Computed values

[r2SCAN+D4] rhombohedral (NO2)H3F4 (R3): volumetric mass density = 1.67 g cm⁻³, energy relative to competing phases = 25 meV per atom
[r²SCAN] half-Heusler hafnium nickel tin: E_form = -0.7 eV per atom
[r2SCAN+rVV10] tetragonal calcium diazenide (I4/mmm): calculated band-gap energy = 0.0 eV
[r²SCAN] orthorhombic MoP3 (Pnma): magnetization M = 0.0 μB per atom
[r²SCAN] half-Heusler ZrRhSb: volume = 21 Å³ per atom
[r²SCAN] Sc2NH (P3m1): maximum local magnetic moment = 0.13 Bohr magnetons, magnetic polarization J = 0.16 T, absolute value of the spin polarization at E_F = 12 %
[r2SCAN+rVV10] orthorhombic palladium trichloride (Immm): volumetric mass density = 4.10 g cm⁻³, cohesive energy of the solid = 2.72 eV per atom, DOS at the Fermi level = 0.38 per eV per atom
[r²SCAN] tetragonal ReAl2 (I4/mmm): volumetric mass density = 9.25 g cm⁻³, energy relative to competing phases = 75 meV per atom, cohesive energy of the solid = 5.20 eV per atom, DOS at the Fermi level = 0.45 per eV per atom
[r²SCAN] monoclinic HfTa15O35 (Pm): volumetric mass density = 8.08 g cm⁻³, energy relative to competing phases = 73 meV per atom, cohesive energy of the solid = 7.37 eV per atom, DOS at the Fermi level = 0.08 per eV per atom
[r²SCAN] trigonal BeZrN2 (P3m1): E_form = -1.4 eV per atom
[r²SCAN] orthorhombic Li4Bi2O5 (Cmcm): electron effective mass m* = 0.34 m_0
[HSE06+D3] trigonal LiYSnBr6 (P312): calculated smallest valence-to-conduction band separation at the same k-point = 3.80 eV, volumetric mass density = 4.30 g cm⁻³, energy relative to competing phases = 20 meV per atom